CsEuTe2 (P63/mmc), -2.4% uniaxial strain along [0001] by PBEsol+SOC -> net magnetization 1.54 μ_B/atom
ScPd6Bi (No. 123) by PBEsol -> V/N 16.0 A^3/atom
HfPd2In (No. 123), +1.5% [100] uniaxial strain, lateral dimensions fixed by LDA (VWN) -> calculated band gap 0.00 eV [experimental value: unstrained HfPd2In (Heusler, Fm-3m): band gap = 0 eV (a metal, no gap)]
Hf5Zr3Pt2Cu2 (No. 8), under 3 GPa by r2SCAN -> lattice parameter a 9.063 Å, unit cell dimension b 9.072 Å, lattice parameter c 5.943 Å, ρ 12.38 g cm⁻³, mean nearest-neighbour (NN) spacing 2.821 Å, shortest Cu–X distance (X in the first shell) 2.808 Å